Computed values

RbKCrS3 [C2/c, #15] by r²SCAN+rVV10 => mean atomic volume 26 Å³ per atom
VGaSn [Pnma, #62] by DFT-r2SCAN => mean net atomic charge of V from Bader analysis 0.66 e, mean net atomic charge of Ga from Bader analysis -0.36 e, mean net atomic charge of Sn from Bader analysis -0.30 e
strontium selenate (SrSeO4) [Cmcm, #63] by DFT-HSE06 => computed smallest direct band-gap energy E_g,dir 6.33 eV, bandgap calculated with spin–orbit coupling (SOC) 5.98 eV
NbRuGe [P-62m, #189] by DFT-r2SCAN => niobium 4d density of states at the Fermi energy per eV per niobium atom 1.14, ruthenium 4d density of states at the Fermi energy per eV per ruthenium atom 0.88, germanium 4s density of states at the Fermi energy per eV per germanium atom 0.015, germanium 4p density of states at the Fermi energy per eV per germanium atom 0.14
V4Ru5In [P4/mmm, #123] by DFT-r2SCAN => CIE 1976 lightness 82, a* 0.00, CIELAB b* (+ yellow, − blue) -2, C*_ab 2
TiNbCu2Si4 [P4mm, #99] by DFT-r2SCAN => titanium 3d density of states at the Fermi energy per eV per titanium atom 0.49, niobium 4d density of states at the Fermi energy per eV per niobium atom 0.39, copper 3d density of states at the Fermi energy per eV per copper atom 0.045, silicon 3p density of states at the Fermi energy per eV per silicon atom 0.091
V2CrNiIr2Al2 [P-4m2, #115], 193Ir Mössbauer effect by DFT-r2SCAN => site-averaged isomer shift δ_IS (rel. to Ir metal) 1.10 mm/s
CoAsO4 [C2/m, #12] by r²SCAN+U+rVV10 => distance between the nearest arsenic and oxygen atoms 1.80 Å, distance between the nearest cobalt and oxygen atoms 1.90 Å